Computed values

Calculations on an In atom (bonded to 6 O at 2.05 to 2.48 Å) in amorphous mixed oxide of indium, gallium and zinc in the atomic proportions 2:1:2 (defect-free quenched configuration #7) with HSE06 on r2SCAN geometries (remark: such values missed their lab check, which had only other elements; a learned potential made the glass) yield a quadrupole coupling C_Q of ¹¹⁵In of -330 MHz.

Calculations on O vacancy with added H near the amorphous HfO₂/amorphous InGaZnO₄ interface (6.3 Å from interface 1 on the amorphous InGaZnO₄ side) with DFT-r2SCAN (remark: one site in one model; one charge is only metastable; the glass itself may hold the carrier; the passivant doesn't stay bonded at the defect; includes a wider rearrangement of the stack; its depth differs with its charge; the same calculation in HSE06 missed its lab check) yield a transition level above valence band of amorphous InGaZnO4 (+3/+1) of 1.53 eV.

With DFT-r2SCAN, we obtain for a Zn_N center in Ta₂N (ditantalum nitride) in #162 (lowest-energy inequivalent site) a Bader charge of Zn of -1.35 e, a magnetic moment of Zn of 0 μB, a relaxation volume of 14.6 Å³ and a shortest Zn-Ta distance of 2.39 Å.

With r2SCAN on HSE06 geometries, we obtain for the S_Si-Nᵢ associate in Si (silicon) (charge 0, spin 1/2, about Cs symmetry, nucleus: S with 3 Si at 2.30 to 2.34 Å, part of the defect, 2.34 Å from the atom with the most spin) (remark: the cell is far too small for this state) a quadrupole coupling eQVzz/h of ³³S of 25.2 MHz and a net spin on the atom (in its Voronoi cell) of 0.037 electrons.

With DFT-r2SCAN, we obtain for dissolved Ca in W₂C (ditungsten carbide) in #162 (chemical potentials bounded by the elemental phases or spontaneous vacancy formation, competing compounds not considered) (remark: this method missed its lab check) an equilibrium activation energy of diffusion by W vacancies, from its most stable site (W-rich) of 4.37 eV and an equilibrium activation energy of diffusion by W vacancies, from its most stable site (C-rich) of 4.33 eV.

Calculations on Sn on Zr's site in monoclinic ZrO2 in P21/c (neutral, averaged over directions) with HSE06 (partly with r2SCAN force constants) + T-matrix and Boltzmann transport (remark: the same calculation in r2SCAN missed its lab check; the host's anharmonic force constants fit less well than usual) yield a threshold defect concentration (lowering the lattice thermal conductivity at 300 K by 10%) of 1e+20 cm⁻³.

Calculations on O(ads) on the (Co,Si)-terminated (100) face of CoSi (4 O adatoms per cell (5.1 nm⁻²), the most weakly bound one in its preferred site while the rest remain adsorbed) with rev-vdW-DF2 yield a vibrational frequency of O in the fixed host (lowest of three modes) of 232 cm⁻¹, a vibrational frequency of O in the fixed host (middle of three modes) of 470 cm⁻¹ and a vibrational frequency of O in the fixed host (highest of three modes) of 668 cm⁻¹.

With binary-encounter-Bethe (BEB) theory on G0W0 levels//ωB97X-D3(BJ), we obtain for gaseous SF5Br (name: bromopentafluorosulfur) (remark: not checked against measurements) a total electron-impact ionization cross section at 100 eV of 11.8 Å², a total electron-impact ionization cross section at 200 eV of 10.4 Å², a total electron-impact ionization cross section at 500 eV of 6.73 Å² and a total electron-impact ionization cross section at 1000 eV of 4.24 Å².

With r2SCAN+rVV10, we obtain for a surface W atom (bonded to H and 10 W, and to Se of the adsorbate; 0.1 Å above the adsorbate-free surface's top heavy atom) beside reacted H2Se (split into Se (on W) and 2 × H (on W)) on clean W(110) (coverage 0.88 × 10¹⁴ cm⁻²) (remark: other products may be lower) a bond length W-H of 2.03 Å, a shortest bond length W-W of 2.73 Å, a longest bond length W-W of 3.19 Å and a bond length W-Se (to the adsorbate) of 2.85 Å.

With DFT-HSE06, we obtain for an Ag_Al center in ScAl₇N₈ in #8 (ordered alloy, Wyckoff position 2a, coordinated by 4 N at an average distance of 1.91 Å) an emission width at 300 K (electron capture at charge -1) of 0.52 eV.

With DFT-r2SCAN, we obtain for the Hf_Ga-Hᵢ associate in monoclinic gallium oxide (charge 0, on the Ga site with 6 O at 1.94 to 2.07 Å, atom: Hf with 1 H at 2.04 Å and 6 O at 2.04 to 2.26 Å, part of the defect) a Bader charge of Hf (ground state) of 2.59 e.

Calculations on an O atom (bonded to 3 In and 1 Zn; 3.00 Å from the defect) at an O vacancy (charge 0; the missing O was bonded to 3 In; nearest metals In at 1.7 Å, In at 2.1 Å, In at 2.5 Å, In at 3.1 Å and In at 3.1 Å) in amorphous mixed oxide of indium, gallium and zinc in the atomic proportions 4:1:1 with LAK on r2SCAN geometries (remark: such values missed their lab check; a learned potential made the glass; it may ionize in a larger cell; the sign means little, as η is near 1) yield a quadrupole coupling C_Q of ¹⁷O of 2.26 MHz.

Calculations on scission of surface-bound Ir(CH₂CHCH₂)₃ into surface-bound Ir(CH₂CHCH₂)₂ and CH₂CHCH₂ on Ir(211) predosed with H to 5.5 atoms/nm² (simulation cell of 1.82 nm² in the surface plane) with r2SCAN+rVV10//rev-vdW-DF2 (remark: the same calculation in rev-vdW-DF2 missed its lab check on clean surfaces' barriers; any barrier to entering the layer is left out) yield an energy of the transition state relative to the gas-phase reactant of -4.09 eV.

Calculations on the reaction O-H* + WF6 → O-WF5* + HF (first ligand exchange) on α-quartz SiO2(0001) with 9.7 geminal silanols per nm² (periodic cell with a 1.44 nm² cross section) with r2SCAN+rVV10 (remark: this method missed its lab check on barriers; a lower path may exist) yield an activation barrier (from the adsorbed state) of 0.78 eV, a transition-state energy (relative to the separated reactants) of 0.44 eV, a reverse barrier (from an intermediate) of 0.34 eV and an overall barrier (largest rise from any state to a later one, desorption included) of 0.78 eV.

With PBEsol on HSE06 geometries, we obtain for the Ca_Ga-Mn_Ga associate in GaN (gallium nitride) (charge 0, spin 3/2, about Cs symmetry, nucleus: Mn with 4 N at 1.77 to 1.93 Å, part of the defect and with the most spin) a net spin on the atom (in its Voronoi cell) of 2.637 electrons.

With LAK with a full core hole on r2SCAN geometries, we obtain for an O atom (of a hydroxyl; neighbours Zn at 2.03 Å (which has 4 O), Zn at 2.12 Å (4 O), Zn at 2.13 Å (4 O); H at 0.972 Å; 0.97 Å from the defect) at interstitial H (charge +1; as a hydroxyl; nearest metals Zn at 2.5 Å, Zn at 2.5 Å, Zn at 2.5 Å, Zn at 2.9 Å and Ga at 2.9 Å) in amorphous gallium zinc oxide with an atomic Ga:Zn ratio of 1:2 (1 eV broadening applied, energy calibrant: measured ZnO peak) (remark: such values missed their lab check; a learned potential made the glass) an onset of the O K-edge absorption (where the cross-section reaches 0.25 Mb) of 533.59 eV, a centroid of the O K-edge absorption (over 528 to 548 eV) of 539.09 eV, a peak energy of the O K-edge absorption (1st of 3 peaks) of 535.8 eV, a peak energy of the O K-edge absorption (2nd of 3 peaks) of 538.8 eV and a peak energy of the O K-edge absorption (3rd of 3 peaks) of 544.3 eV.

With RPBE//rev-vdW-DF2, we obtain for the reaction N2H4* → NH2NH* + H* on Ru(0001) precovered with 1.9 chd per nm² (1.59 nm² cell, chd: 1,3-cyclohexadiene) (remark: not checked against measurements) a reaction energy (each species adsorbed separately) of -0.78 eV.

Calculations on anatase TiO₂ co-doped with 1 P on Ti and 1 N on O sites per 16 formula units (most stable arrangement identified, P1 cell fully relaxed at 0 GPa, ideal anatase axis convention with a ≤ b) with r2SCAN+rVV10 (remark: not checked against measurements) yield a lattice constant a of 3.738 Å, a lattice constant b of 3.799 Å, a lattice constant c of 9.613 Å, a volume per formula unit of 34.12 Å³ and a largest deviation of a cell angle from 90° of 0.2 degrees.

With HSE06-D3(BJ)//r2SCAN+rVV10, we obtain for the etch step (*N)3Si(NH2) + HCl(g) → (*N)2SiCl(NH2) + *NH (HCl breaking the Si-N back bond) on β-Si3N4(10-10) with 4.5 NH2 and 4.5 NH per nm² (1.32 nm² cell) (remark: the saddle covers only a later part of the step) a calculated gap of the thin slab with its surface states (at the transition state) of 4.66 eV.

With r2SCAN ΔSCF on HSE06 geometries, we obtain for an O atom (bonded to 1 Zn at 1.99 Å and 3 In at 2.10 to 2.27 Å; 0.2 Å from the defect's centre; 4.1 Å into the amorphous In3GaZn2O8 from the interface) at an O vacancy (charge +2; 4.0 Å into the amorphous In3GaZn2O8 from the interface) in a stack of amorphous HfO2 on amorphous In3GaZn2O8 (remark: atoms' shifts narrowly missed their lab check; one small model of the interface; atoms move off their sites; the defect has rebonded away from its first site) a core-level O 1s binding-energy shift (relative to the mean line inside the amorphous In3GaZn2O8 without the defect) of 0.75 eV.

With HSE06-D3(BJ)//r2SCAN+rVV10, we obtain for the ligand transfer O* + MoF6 → O-MoF5* + F*, which hands F to a top Ti atom (originally bonded to 5 O) on pristine rutile TiO₂(110) (lateral cell area of 1.15 nm²) (remark: not checked against measurements; sensitive to the slab's thickness) a reaction energy (from the separated reactants to the product) of -1.95 eV and a reaction energy (from the separated reactants to the product, at the best site found) of -2.26 eV.

With rev-vdW-DF2, we obtain for the reaction SiCl3F* → SiCl2F* + Cl* on Si/Ti-terminated C54-TiSi2(131) (axes a < b < c) a Si-Cl distance in the transition state (breaking bond) of 2.17 Å, a magnitude of the transition state's imaginary frequency (rigid slab) of 161 cm-1, a net Bader charge on the adsorbate in the transition state of -0.28 e and a zero-point correction to the forward barrier of -0.03 eV.

Calculations on the reaction Mg* + CH3CN(g) → Mg(CH3CN)* at a top Mg atom (originally bonded to 5 F) on MgF₂(110) (lateral cell area of 1.58 nm²) with HSE06-D3(BJ)//r2SCAN+rVV10 (remark: not checked against measurements) yield a reaction energy of the ligand's uptake of -1.21 eV.

Calculations on Al on Si's site with added H near the interface of nitrided SiO2 on the polar faces of 4H-SiC (4H-SiC (0001) Si-face/SiO₂ after nitridation, interface 1, 5.8 Å into the 4H-SiC) with TASK (remark: one site in one model; the same calculation in HSE06 missed its lab check) yield a transition level above valence band of 4H-SiC (0/-2) of 2.33 eV.